1. α-cristobalite SiO<sub>2</sub>(101) slab with 4.9 single Si–OH groups per square nanometer of surface, reaction O-Al(OH)(OiPr)* + H2O → O-Al(OH)2* + iPrOH (co-reactant's ligand exchange; following O-H* + AlMe2(OiPr) → O-AlMe(OiPr)* + CH4 and then O-AlMe(OiPr)* + H2O → O-Al(OH)(OiPr)* + CH4; the grafted Al is bonded to one O and one OH of the surface), periodic cell with a 1.63 nm² cross section: transition-state theory on r2SCAN+rVV10 (remark: this method missed its lab check on barriers; the products lie above the transition state) log10 of the rate constant of crossing the barrier in s⁻¹ (from the adsorbed state, 100 °C) 10.0, log10 of the rate constant of crossing the barrier in s⁻¹ (from the adsorbed state, 200 °C) 10.6, log10 of the rate constant of crossing the barrier in s⁻¹ (from the adsorbed state, 300 °C) 10.9, log10 of the rate constant of crossing the barrier in s⁻¹ (from the adsorbed state, 400 °C) 11.2
2. 2×2 In adatom structure of clean InN(0001), reaction B(C2H5)3(g) → B(C2H5)2* + C2H5* (dissociative adsorption; B(C2H5)2 goes to the In adatom and C2H5 to the In rest atom) at an adatom and the nearest rest atom (bare In and bare In), 1.30 nm² slab cell: transition-state theory on HSE06-D3(BJ)//r2SCAN+rVV10 (remark: r2SCAN+rVV10 missed its lab check on barriers; its electronic state is in doubt; the path was followed in a higher electronic state; the surface has already gained unpaired spins) log10 of the rate constant of crossing the barrier in s⁻¹ (from the adsorbed state, 400 °C) 5.2, log10 of the rate constant of crossing the barrier in s⁻¹ (from the adsorbed state, 550 °C) 6.6, log10 of the rate constant of crossing the barrier in s⁻¹ (from the adsorbed state, 700 °C) 7.6
3. NH<sub>2</sub>/H-terminated GaN(10-10) (one NH<sub>2</sub> per surface Ga, one H per surface N), etch step *Ga + *NH + HF(g) + H2O(g) → *Ga-F + *NH-H + H2O(g) (HF splitting its H-F bond over Ga and NH, with H2O as the proton's relay), periodic slab with a lateral area of 0.99 nm²: transition-state theory on RPBE//r2SCAN+rVV10 (remark: not checked against measurements; a lower path may exist; the products lie above the transition state) log10 of the rate constant of crossing the barrier in s⁻¹ (from the adsorbed state, 25 °C) -32.8, log10 of the rate constant of crossing the barrier in s⁻¹ (from the adsorbed state, 250 °C) -13.0, log10 of the rate constant of crossing the barrier in s⁻¹ (from the adsorbed state, 600 °C) -2.4
4. slab of Si(110) whose top-layer atoms are each capped with one H, etch step (*Si)SiF3 → *SiF + SiF2(g) (SiF2 leaving; once the site has reacted with 2 HF), periodic slab with a lateral area of 1.25 nm²: transition-state theory on rev-vdW-DF2//r2SCAN+rVV10 (remark: r2SCAN+rVV10 missed its lab check on barriers; a lower path may exist) log10 of the rate constant of crossing the barrier in s⁻¹ (25 °C) -11.6, log10 of the rate constant of crossing the barrier in s⁻¹ (250 °C) -0.8, log10 of the rate constant of crossing the barrier in s⁻¹ (600 °C) 5.0